Li2MnVP2O8F2 (P-1, no. 2) by r2SCAN+U -> bulk modulus 85 GPa
Mn2O4B (P21/c, no. 14) by r2SCAN+U -> bulk modulus 139 GPa
Al7Co2Fe2 (I4/mmm, no. 139) by r²SCAN -> bulk modulus 162 GPa
CuSrBaSi (R3m, no. 160) by r2SCAN+rVV10 -> bulk modulus 22 GPa
MoGaF6 (R-3, no. 148) by r2SCAN+U -> bulk modulus 34 GPa
ZnYPO (R-3m, no. 166) by r²SCAN -> bulk modulus 108 GPa
In3CrO6 (Ia-3) by r²SCAN -> bulk modulus 180 GPa
Ni4Hf3Si4 (Immm, no. 71) by r²SCAN -> bulk modulus 189 GPa
Sr2SnBi2 (Cmc21) by LDA -> bulk modulus 33 GPa
Ca2BiVO6 (Cmc21) by r2SCAN+U -> bulk modulus 69 GPa
AlPt6Cr (P4/mmm, no. 123) by r²SCAN -> bulk modulus 241 GPa
VCsTeO6 (Imma, no. 74) by r²SCAN -> bulk modulus 137 GPa
K3Ca2BiO6 (C2/m) by r²SCAN -> bulk modulus 75 GPa
AlCdAgTe3 (Cm, no. 8) by r2SCAN+rVV10 -> bulk modulus 47 GPa
Ti5GeSi2 (I4/mcm, no. 140) by r²SCAN -> bulk modulus 138 GPa
TaNiO3 (P-1, no. 2) by r2SCAN+U -> bulk modulus 107 GPa
sodium tetracyanidoborate (NaBC4N4) (Fd-3m, no. 227) by r²SCAN -> bulk modulus 21 GPa
Ta3Ti (Fm-3m, no. 225) by r²SCAN -> bulk modulus 168 GPa
ordered Mg0.5Hg0.5SnP2 (I-4, no. 82) by r2SCAN+rVV10 -> bulk modulus 67 GPa
ZnTi3N (Cmcm, no. 63) by r2SCAN+rVV10 -> bulk modulus 164 GPa
V4Zn2O9 (P-1, no. 2) by r2SCAN+U -> bulk modulus 203 GPa
AlCuGeS4 (I-4, no. 82) by r²SCAN -> bulk modulus 51 GPa
Cd2BaO3 (Imm2, no. 44) by r²SCAN -> bulk modulus 100 GPa
lead nickelate (PbNiO3) (R3c, no. 161) by r²SCAN -> bulk modulus 149 GPa
ordered AgGaTe0.5S1.5 (C2, no. 5) by r²SCAN -> bulk modulus 59 GPa
O1-NiO2 (P-3m1) by r2SCAN+U -> bulk modulus 64 GPa
Mo5Ta (C2/m, no. 12) by r2SCAN+rVV10 -> bulk modulus 268 GPa
ζ-Fe2N-type tungsten hemicarbide by r²SCAN -> bulk modulus 353 GPa
Cr2Ca3O7 (Cmc21, no. 36) by r2SCAN+U -> bulk modulus 164 GPa
CdHg2Te3 (Cc, no. 9) by r²SCAN -> bulk modulus 40 GPa
Sn2InS4 (C2/m, no. 12) by r2SCAN+rVV10 -> bulk modulus 36 GPa
Y2SeCl2 (R-3m) by r2SCAN+D4 -> bulk modulus 27 GPa